Calculated properties

- ZrTiGe2O8 (Immm): GLLB-SC calculated minimum direct band gap 3.574 eV
- CaPd2SiAs (Fmm2): HSE06 hybrid DFT average volume per atom 17.9 Å^3/atom
- YHBrI (P63mc), at 3 GPa: rVV10 calculated energy band gap 2.93 eV
- In4AlSb5 (I-4m2): B3PW91 calculated minimum direct band gap 0.685 eV
- trigonal HfTiInN (hafnium titanium indium nitride) (P3̄m1): MACE-MPA-0 (machine-learned potential) single-crystal elastic constant C44 75.53 GPa, isotropic Poisson ratio (VRH) 0.276, longitudinal sound velocity vl (polycrystalline) 5.192 km s⁻¹, polycrystalline transverse sound velocity 2.888 km s⁻¹, θD^el 382.1 K
- cubic Ca₂ZrMnO₆ (calcium zirconium manganese oxide) (Fm3̄m): r2SCAN meta-GGA (remark: not the ground state; doubtful) mh* (harmonic average over directions) 1.211 mₑ
- B2NP (P3m1): optB88-vdW mh* (harmonic average over directions) 0.348 mₑ
- trigonal Cs1 K1 S1 Se1 (P3m1): MACE-MPA-0 (machine-learned potential) isotropic shear modulus μ (Hill approximation) 7.83 GPa, Hill Young's modulus EH 19.73 GPa, single-crystal elastic constant C11 27.74 GPa, single-crystal elastic constant C12 13.15 GPa, single-crystal elastic constant C13 6.20 GPa, single-crystal elastic constant C33 20.19 GPa
- Al4ZrTiO10 (Amm2): HSE06 hybrid DFT E_f -3.19 eV per atom
- tetragonal Br1 F3 N4 Th4 (I4mm): HSE06 hybrid DFT calculated energy band gap 3.87 eV
- orthorhombic Zr₂HfC₃ (zirconium hafnium carbide) (Immm): DFT-LDA (remark: doubtful: it includes the strain energy of another functional's geometry) E_f -0.96 eV per atom
- orthorhombic HfPt₂ intermetallic (Cmcm), on the lattice of TaPt2: r2SCAN meta-GGA mean NN distance 2.704 Å, average distance from the Hf site to its 10 nearest neighbors 2.788 Å
- MgMoN2 (P63/mmc): DD-r2SCANH calculated minimum direct band gap 2.248 eV
- tetragonal LaAgMgIn₄ intermetallic (P4/mmm): SOGGA average volume per atom 24.3 Å^3/atom
- monoclinic K₂InBr₅ (potassium indium bromide) (C2): HSE06 hybrid DFT (remark: without LO-TO splitting) top zone-centre optical mode 214 cm^-1
- CaMg5Se6 (Cm): rMS-RPBEl (remark: doubtful) mh* (harmonic average over directions) 0.828 mₑ
- rhombohedral LiCdP (lithium cadmium phosphide) (R3̄m): TASK calculated energy band gap 1.95 eV [measured: LiCdP (half-Heusler, F-43m): band gap 1.3 eV]
- tetragonal Cd1 S1 Se4 Zn4 (I4̄m2): r2SCAN+rVV10 mh* (harmonic average over directions) 0.308 mₑ
- rhombohedral Ag1 I1 O2 Sr2 (R3̄m): EV93 effective mass of electrons 0.67 mₑ
- monoclinic Cd1 Cu2 Ge1 S1 Se3 (Cm): PET-MAD-S 1.6 (machine-learned potential) E_f -0.45 eV per atom
- Mo2SiP (Pmn21): GGA-PBEsol E_f -0.51 eV per atom
- Li2ZnSiS2Se2 (C2): DD-RSH-CAM calculated minimum direct band gap 4.155 eV
- ZrNiGe (P63mc): PET-OMat-S (machine-learned potential) isotropic shear modulus μ (Hill approximation) 81.60 GPa, Hill Young's modulus EH 204.9 GPa, single-crystal elastic constant C11 253.2 GPa, single-crystal elastic constant C12 103.0 GPa, single-crystal elastic constant C13 87.78 GPa, single-crystal elastic constant C33 203.4 GPa
- BaMgS2O8 (P-3m1): MACE-MPA-0 (machine-learned potential) single-crystal elastic constant C44 30.42 GPa, isotropic Poisson ratio (VRH) 0.276, longitudinal sound velocity vl (polycrystalline) 5.365 km s⁻¹, polycrystalline transverse sound velocity 2.984 km s⁻¹, θD^el 402.1 K